Computed values

DFT (PBEsol) run on Zr2FeIr2CoAl2 in #115 finished: DOS within ~0.2 eV of EF = 0.329 states/eV per atom, spin polarisation in the vicinity of the Fermi level = -4.35 %, maximum atom-resolved spin moment = 0.955 μ_B
DFT (r2SCAN) run on NbCo4Ge5 in #123 finished: DOS within ~0.2 eV of EF = 0.427 states/eV per atom, spin polarisation in the vicinity of the Fermi level = 3.94 %, maximum atom-resolved spin moment = 0.987 μ_B
BEEF-vdW run on FeCu7 in #225 finished: DOS within ~0.2 eV of EF = 0.848 states/eV per atom, spin polarisation in the vicinity of the Fermi level = -69.23 %, maximum atom-resolved spin moment = 2.446 μ_B
DFT (PBEsol) run on Mo2Ir in #63 finished: DOS within ~0.2 eV of EF = 0.876 states/eV per atom
DFT (r2SCAN) run on zirconium digermanide in #180 finished: DOS within ~0.2 eV of EF = 0.389 states/eV per atom, G_Hill = 91.92 GPa, polycrystalline Young's modulus (Hill) = 219.9 GPa, single-crystal elastic constant C11 = 245.7 GPa, single-crystal elastic constant C12 = 50.28 GPa, single-crystal elastic constant C13 = 44.93 GPa
BLYP run on Fe5WSi4 in #123 finished: DOS within ~0.2 eV of EF = 0.329 states/eV per atom
hybrid DFT (HSE06) run on Mg2La2Sb2O in #139 finished: DOS within ~0.2 eV of EF = 0.459 states/eV per atom, G_Hill = 44.55 GPa, polycrystalline Young's modulus (Hill) = 111.0 GPa, single-crystal elastic constant C11 = 116.2 GPa, single-crystal elastic constant C12 = 62.65 GPa, single-crystal elastic constant C13 = 37.90 GPa
DFT (PBEsol) run on Ir2TiGa in Fm-3m finished: DOS within ~0.2 eV of EF = 1.315 states/eV per atom, ⟨vF⟩ = 1.877 10⁵ m/s
AM05 run on VSTe in #24, fixed SnSTe cell finished: DOS within ~0.2 eV of EF = 0.845 states/eV per atom, spin polarisation in the vicinity of the Fermi level = 99.99 %, maximum atom-resolved spin moment = 1.235 μ_B
DFT (PBEsol) run on SrCaPd2Ga4Si2 in C2 finished: DOS within ~0.2 eV of EF = 0.294 states/eV per atom
vdW-DF-cx run on U2NiZnSn2 in #187, +3% isotropic strain within the (0001) plane finished: DOS within ~0.2 eV of EF = 1.347 states/eV per atom, spin polarisation in the vicinity of the Fermi level = 27.91 %, maximum atom-resolved spin moment = 2.462 μ_B
DFT (r2SCAN) run on Ti5TaSb2 in #115, +2% strain applied along the [001] axis (remark: doubtful: the average over energy may be far from the value at the Fermi level itself, and can even change the other way) finished: DOS within ~0.2 eV of EF = 1.479 states/eV per atom
DFT (r2SCAN) run on V5Cr3 in #123 finished: DOS within ~0.2 eV of EF = 1.153 states/eV per atom
v2-sregTM run on IrNi7 in #225 finished: DOS within ~0.2 eV of EF = 1.416 states/eV per atom, spin polarisation in the vicinity of the Fermi level = -52.90 %, maximum atom-resolved spin moment = 0.856 μ_B
TM run on AgCu8 in #162 (remark: doubtful: the k-mesh, or the interpolation on it, may be too coarse) finished: DOS within ~0.2 eV of EF = 0.270 states/eV per atom
vdW-DF run on SrCu2O3 in #65 finished: DOS within ~0.2 eV of EF = 0.315 states/eV per atom
hybrid DFT (HSE06) run on MAX-phase V2GaC, +1% strain applied along the [1-100] axis finished: DOS within ~0.2 eV of EF = 0.433 states/eV per atom
DFT (PBEsol) run on TiFe2Cd in P4/mmm (remark: doubtful) finished: DOS within ~0.2 eV of EF = 0.710 states/eV per atom, ⟨vF⟩ = 2.121 10⁵ m/s, spin polarisation in the vicinity of the Fermi level = -82.28 %, G_Hill = 71.68 GPa, polycrystalline Young's modulus (Hill) = 187.3 GPa, single-crystal elastic constant C11 = 248.6 GPa
r2SCAN+rVV10 run on Si2C3 in Imm2, at 2 GPa finished: DOS within ~0.2 eV of EF = 0.131 states/eV per atom
DFT (PBEsol) run on Ti2VPtN in #123, (110) in-plane biaxial strain of -1.5%, no out-of-plane cell relaxation finished: DOS within ~0.2 eV of EF = 0.666 states/eV per atom, strain energy = 11.05 meV/atom, mean biaxial stress (tension positive) = -9.048 GPa
DFT (r2SCAN) run on tetrataenite (FeNi), at p = 2 GPa finished: DOS within ~0.2 eV of EF = 0.590 states/eV per atom, ⟨vF⟩ = 5.272 10⁵ m/s, spin polarisation in the vicinity of the Fermi level = -55.21 %, maximum atom-resolved spin moment = 2.881 μ_B [experiment: Fe0.5Ni0.5 (alloy, Fm-3m) at ambient pressure: ordered moment 2.54 μB (single crystal, for Fe, 300 K, disordered, neutron scattering)]
MS1 run on ScFe2Ga4 in #139 finished: DOS within ~0.2 eV of EF = 0.373 states/eV per atom, spin polarisation in the vicinity of the Fermi level = -6.54 %, maximum atom-resolved spin moment = 1.921 μ_B
DFT (PBEsol) run on MgAu2Ga in #225, fixed MgAu2Al cell finished: DOS within ~0.2 eV of EF = 0.276 states/eV per atom
PBEsol+SOC run on Ag2CuSn in #225 finished: DOS within ~0.2 eV of EF = 0.224 states/eV per atom, ⟨vF⟩ = 11.52 10⁵ m/s